Simulation summary

SnSiGe2 [R3m], -1.5% biaxial strain in the (0001) plane by SevenNet-l3i5 (machine-learned potential) -> average volume per atom 24.9 A^3/atom
Ca6SnO8 [Fm-3m, #225], pressure: 3 GPa by rigid-ion Morse (force field) -> average volume per atom 14.0 A^3/atom